DFT results

We ran PBE+D3(BJ) on a neutral Zr vacancy in trigonal ZrHf2S5Te [P3m1] (periodic cell with 36 atoms) (remark: doubtful) and found that its D(E) averaged from about 0.4 eV below to about 0.4 eV above E_F is 0.206 states/eV per atom.

When the (11-20) surface of hexagonal BiBaLi [P-6m2] (12.1-Å-thick slab) is calculated with r2SCAN meta-GGA, the electron affinity χ is 2.67 eV.

We ran PBE+D4 on cubic InCu2La [Fm-3m] and found that its D(E) averaged from about 0.2 eV below to about 0.2 eV above E_F is 0.388 states/eV per atom and its average v_F is 5.394 10⁵ m/s.

We ran DFT (PBE) on the (11-20) surface of Ga2NAs [P3m1] (7.3 Å film) and found that its calculated band gap E_g is 0.56 eV.

When the (11-20) surface of trigonal Be2CaAs2 [P-3m1] (5.7-Å-thick slab) is calculated with optB86b-vdW, the electron affinity χ is 3.58 eV.

We ran DFT (PBEsol) on Ru on the Co site in cubic CoMoSi [F-43m] (dopant: Ru, 12.5%) (remark: doubtful) and found that its D(E) averaged from about 0.4 eV below to about 0.4 eV above E_F is 0.913 states/eV per atom and its spin polarisation of the electronic states near the Fermi level is 18.29 %.

When W on the Nb site (site 4 of 4) in monoclinic Nb6AsP5 [C2] (substituted fraction x = 1/30) is calculated with PET-OMAD-S (machine-learned potential), the ΔE_sub is 1.11 eV.

We ran HSEsol on a (010) film of FeNiB2 (about 9 Å thick (on the ordered crystal's own axes), with Co for the outermost Fe) and found that its calculated band gap E_g is 0.00 eV.

When a 2D form of monoclinic SnGeSe4 [C2/m] (2-layer slab) is calculated with DFT-LDA, the cleavage energy is 0.31 J m-2.

We ran DFT-LDA on a 2D form of monoclinic ZrHf2SSe5 [Cm] (2-layer slab) (remark: doubtful) and found that its ionisation energy is 5.80 eV.

When the (11-20) surface of ZnSnN2 [P3m1] (6.8 Å film) is calculated with r2SCAN meta-GGA (remark: doubtful: it includes the strain energy of another functional's geometry), the surface energy γ is 1.35 J m-2.

We ran r²SCAN+D3(BJ) on monoclinic In5SiGa2Te2Se6 [Cm] (pair arrangement: intermediate) (remark: doubtful: the cell, or its vacuum, may be too small for this result) and found that its energy change ΔE on forming the pair from isolated defects is -0.296 eV.

When a neutral N vacancy (site 2 of 7) in monoclinic GaIn3Sc3N7 [Cm] (periodic cell with 42 atoms) is calculated with DFT (PBEsol), the calculated maximum gap around the Fermi energy is 0.427 eV and the calculated E_LUMO − E_HOMO is 0.000 eV.

We ran DFT (PBEsol) on Sr2ZrPbO6 [Fm-3m] and found that its bulk elastic modulus is 146 GPa.

We ran PET-MAD-S 1.6 (machine-learned potential) on monoclinic Al4AsPBi2 [Pm] and found that its excess enthalpy over a mechanical mixture of R3m Al2AsBi and R3m Al2PBi is 1.614 meV/atom.

We ran DFT-LDA on the (0001) surface of Mn3Ir [P63/mmc] (8.0 Å film) (remark: doubtful) and found that its D(E) averaged from about 0.2 eV below to about 0.2 eV above E_F is 1.167 states/eV per atom.